r²SCAN run on PdPtF6 (R-3) finished: calculated band gap = 1.54 eV
PBE run on MnF₃ (manganese(III) fluoride) (Pm3̄m) finished: formation energy per atom = -2.44 eV/atom [experimental value: MnF3 (C2/c): formation enthalpy -1071 kJ/mol (298.15 K)]
PBE0 run on KCO₂F (potassium fluoroformate) (Pna2₁) finished: calculated band gap = 7.92 eV
r2SCAN+D4 run on Hg₂NBr (bromide of Millon's base) (P6₃/mmc) finished: magnetization M = 0.00 μ_B/atom